Computed values

Y single atom on free-standing graphene with a V_C defect whose 3 nearest-neighbour atoms are substituted by N was studied in r2SCAN+rVV10 (remark: this method missed its lab check; the highest hop lies on one face, not in the crossing), where its energy relative to the free atom (at the transition state for passing through) equals -3.11 eV, its energy relative to bulk Y (at the transition state for passing through) equals 1.22 eV and its energy relative to an adatom on the pristine sheet (at the transition state for passing through) equals -1.36 eV.
The reaction SiCl2(g) + H* → SiHCl2* (insertion in a surface bond) at a surface Ge atom on Ge(110):H (1.36 nm² cell) was studied in r2SCAN+rVV10, where its Si-Ge distance at the transition state (a bond that the reaction forms) equals 2.46 Å, its Si-H distance at the transition state (a bond that the reaction forms) equals 1.66 Å, its Ge-H distance at the transition state (a bond that the reaction breaks) equals 1.93 Å and its lower bound on the transition state's imaginary frequency equals 368 cm-1.
Within r2SCAN, an In atom (bonded to 5 O; 3.16 Å from the defect) at interstitial H (charge -1; as a hydroxyl; nearest metals Zn at 2.6 Å, In at 2.6 Å, Zn at 3.0 Å, In at 3.0 Å and In at 3.2 Å) in a-In–Ga–Zn–O with cation ratio In:Ga:Zn = 5:1:3 (remark: such values missed their lab check, which had only other elements; a learned potential made the glass; it may ionize in a larger cell; metals trap two of the electrons, and in HSE06 such forms are almost never as stable as charge +1; includes a lasting rearrangement of the glass) is found to have a quadrupole coupling C_Q of ¹¹⁵In of -175 MHz and a field-gradient asymmetry η of 0.22.
Within B2GP-PLYP-D3(BJ)//ωB97X-D3(BJ), the gas-phase ion-pair formation e⁻ + Ru(CO)4(NCMe) → Ru(CO)4⁻ + MeCN⁺ + e⁻ (NCMe: acetonitrile) (remark: not checked against measurements) is found to have a thermochemical threshold energy at 0 K of 11.03 eV.
As on Al's site in alpha-Al2O3 (R-3c) (charge +2, no free-carrier scattering, 1e20 defects/cm³, averaged over directions) was studied in PBEsol (partly with r2SCAN force constants) + T-matrix and Boltzmann transport (remark: the same calculation in r2SCAN missed its lab check on dopants that give free carriers; the defect's scattering is probably a little low), where its lattice thermal conductivity at 300 K (with only the defect's force-constant change) equals 33.9 W/(m K).
Dicarbonyl(cyclopentadienyl)(ethyl)ruthenium adsorbed on Cu (111), bare (0.88 nm² cell) was studied in r2SCAN+rVV10, where its shortest distance from the molecule's H to the surface's Cu equals 2.03 Å and its net Bader charge of the adsorbed molecule equals -0.05 e.
Ta-site Zn (Zn(Ta)) in θ-TaN (#187) was studied in PBEsol (remark: not checked against measurements), where its relaxation volume equals -0.4 Å³, its local moment on the solute equals 0.0 μB, its change in the total moment from the defect equals 0.0 μB, its slope of the formation energy with tensile biaxial strain in the (001) plane equals -47 meV/% and its slope of the formation energy with tensile strain under uniaxial stress along [100] equals -16 meV/%.
Within r2SCAN ΔSCF on r2SCAN+rVV10 geometries, a C atom (bonded to 2 O and C, and to N of the surface) of intact adsorbed acetic acid on bare AlN(10-10) (coverage 1.08 per nm²) (remark: not checked against measurements; at best metastable, as a reacted form is lower) is found to have a core-level C 1s binding-energy shift (relative to C bonded to 2 O and C in gaseous AcOH) of -2.62 eV, an initial-state part of the C 1s shift (relative to C bonded to 2 O and C in gaseous AcOH) of -0.34 eV and a final-state (screening) part of the C 1s shift (relative to C bonded to 2 O and C in gaseous AcOH) of -2.28 eV.